Computed values

PbAlF₅ (P2/c); r²SCAN; minimum direct band gap in r2SCAN (starting point of the model): 6.08 eV